Simulation summary

HSE06 predicts that the N–Al complex (N_O–Al_Hf) in polar orthorhombic hafnium dioxide (space group Pca2_1, No. 29) (charge +1, spin 1/2, on the O site with 3 Hf at a mean 2.10 Å, about C1 symmetry, nucleus: Hf with 7 O at 2.05 to 2.27 Å, 3.06 Å from the atom with the most spin) (remark: the electron may be partly the host's own) has a N↑ − N↓ in the atom's Voronoi cell of 0.008 electrons, a local s-channel spin population (PAW-sphere projection) of 0.001 electrons, a p-orbital spin population in the atom's PAW sphere of 0.001 electrons and a d-orbital spin population in the atom's PAW sphere of 0.006 electrons.

PBEsol on HSE06 geometries gives the Sc–F complex (Sc_Si–F_C) in 4H-carborundum (space group P6_3mc, No. 186) (4H polytype, charge -1, spin 1/2, on the hexagonal site of Si and the quasi-cubic site of C, about Cs symmetry, nucleus: Si with 4 C at 1.84 to 1.89 Å, 5.16 Å from the atom with the most spin, mean of 2 alike) a N↑ − N↓ in the atom's Voronoi cell of 0.007 electrons.